First-principles data

Q: What does PBEsol give for in-plane Al diffusion at the Ir(111)/TiN(111) coincidence interface (Ti-terminated TiN) (commensurate 16:13 interface supercell, rotated 13.9°, TiN strained 0.8%/0.8%) (remark: the same calculation in r2SCAN missed its lab check; an idealized interface; metastable, as the host can rebuild around the defect)?
A: The migration barrier of the pair of substitutional Al and a vacancy on Ir sites (along [-101]) is 2.69 eV and the migration barrier of the pair of substitutional Al and a vacancy on Ir sites (along [1-21]) is 2.69 eV.

Task: estimate the r2SCAN+rVV10 result for a 2-atom W nanocluster on the (101) face of α-cristobalite SiO2 carrying 2.4 Me3SiO groups/nm² and 2.4 OH groups/nm² (not reacted with the substrate) (remark: this method missed its lab check; may include a change of the surface itself; an atom lies within the surface; rests on an intact structure that is metastable against reacting with the surface).
Answer: energy of the heaped or upright form less the flat-lying form 0.03 eV

Q: What does transition-state theory on r2SCAN+rVV10 with PBEsol's prefactor give for a single adatom of Zn at a step of type A (square microfacet) on Pd(111) (remark: this method missed its lab check on barriers; the slab's magnetism may be an artefact)?
A: The rate per path of hopping on the terrace (25 °C) is 1.6e+10 s⁻¹ and the rate per path of hopping on the terrace (100 °C) is 4.3e+10 s⁻¹.

Task: estimate the HSE06 result for H_i near the interfaces of HfO2 with a SiO2 interlayer on Si(001) (2.8 Å into the amorphous SiO2 from interface 3, the second interface of SiO2 with HfO2, bonded to 1 O at charge +1, bonded to 1 Si at charge -1, Fermi level at the VBM of Si, against H2 molecules) (remark: one site in one model; not checked against measurements).
Answer: formation energy (charge +1) -0.10 eV

Task: estimate the rev-vdW-DF2 result for an ordered monolayer of the sulfonic acid C10H5F17O3S (R-SO3H → RSO3* + ½ H2, R = 1H,1H,2H,2H-perfluorodecyl) on clean platinum (111) surface (packing density 3 molecules/nm², 1 per supercell).
Answer: number of gauche bonds in the tails 0 per cell, mean number of bonds to the surface 2 per molecule and mean bond length from the molecule's O to the surface's Pt 2.18 Å

Task: estimate the r2SCAN on HSE06 geometries result for Si_{P} in InP (charge 0, spin 1/2, about Cs symmetry, nucleus: In with 1 Si at 2.55 Å and 3 P at 2.57 Å, 2.55 Å from the atom with the most spin) (remark: sensitive to the k-mesh).
Answer: net spin on the atom (in its Voronoi cell) -0.002 electrons

Task: estimate the r²SCAN result for a Zn atom (bonded to 3 O; to 4 O without the defect; 1.77 Å from the defect) at an O vacancy (charge 0; the missing O was bonded to 2 Ga and 1 Zn; nearest metals Ga at 1.5 Å, Zn at 1.8 Å, In at 2.5 Å, Ga at 3.0 Å and Zn at 3.2 Å) in amorphous phase of In-Ga-Zn-O with 2:3:1 cation stoichiometry (remark: not checked against measurements; a learned potential made the glass; with the core hole its sign may differ).
Answer: initial-state Zn 1s binding-energy shift (relative to its element's mean in the defect-free film) 0.35 eV and initial-state Zn 1s binding-energy shift (relative to the same atom without the defect) 0.34 eV

Q: What does r2SCAN+rVV10 give for the reaction Si-O + CH3OH → Si-OCH3 + H-O of one molecule with one Si-O bond in BPSG (Si28B6P4O75 model, Si:B:P = 14:3:2) (one bond chosen as representative, 1.6 Å long, coordination 4 O at the attacked Si and 2 Si at the leaving O, angle at that O 138°) (remark: this method missed its lab check on reaction energies; the glass is a bond-switching model)?
A: The free energy of reaction (each gas at 1 bar, 25 °C) is 1.04 eV, the free energy of reaction (each gas at 1 bar, 400 °C) is 1.76 eV and the free energy of reaction (each gas at 1 bar, 900 °C) is 2.66 eV.

Task: estimate the rev-vdW-DF2 with spin-orbit coupling result for a bilayer of α-In2Se3-type In2Te3 (fourfold side up) on α-In2Se3-type In2Te3 (fourfold side down) in AbBcA CaBbC stacking (sites lettered from the bottom, anions in capitals) (remark: not checked against measurements; a layer's own planes slip at some shifts, so it may keep its form only by symmetry).
Answer: valence band maximum relative to the vacuum above (at Γ) -4.618 eV, share of the valence band maximum on layer 1 from the bottom 50 %, share of the valence band maximum on layer 2 from the bottom 50 %, conduction band minimum relative to the vacuum above (at Γ) -4.369 eV, share of the conduction band minimum on layer 1 from the bottom 50 % and share of the conduction band minimum on layer 2 from the bottom 50 %

Task: estimate the r2SCAN+rVV10 on rev-vdW-DF2 geometries result for an ordered monolayer of the phosphonic acid C18H39O3P (R-PO(OH)2 → RPO3H* + H*, R = octadecyl, H* on a surface anion) on bare tetragonal SrTiO3(001), SrO-ended (packing density 3.3 molecules/nm², 1 per supercell) (remark: this kind of calculation missed its lab check; such changes were mostly too negative; protons moved, so the layer isn't quite the equation's product; includes a rearrangement of the surface).
Answer: change in work function on coating (the step in the vacuum level, with no band bending) 1.70 eV

Task: estimate the r²SCAN result for HfO2 (polar orthorhombic, No. 29) doped with Sc and P on 6.25% and 6.25% of the cation sites respectively (zero pressure, single Hf28Sc2P2O64 SQS realization, uniform (no nucleation or domain walls) switching via Pbcm with through-plane O displacement past the cations) (remark: the same calculation in r2SCAN+rVV10 missed its lab check; real films switch at far lower fields).
Answer: intrinsic coercive field from the path's steepest slope (forward) 39.4 MV/cm and intrinsic coercive field from the path's steepest slope (backward) 44.0 MV/cm

Task: estimate the RPBE//r2SCAN+rVV10 result for the reaction O-H* + SiH3(NiPr2) → O-SiH3* + HNiPr2 (first ligand exchange) on GaN(0001) with θ(OH) = 0.75 and θ(H2O) = 0.25 per top-layer Ga atom (1.05 nm² slab cell) (remark: not checked against measurements; the polar slab has an unscreened field).
Answer: adsorption energy before reaction (negative if bound) 0.37 eV and reaction energy (from the separated reactants to the separated products, at the best site found) -0.46 eV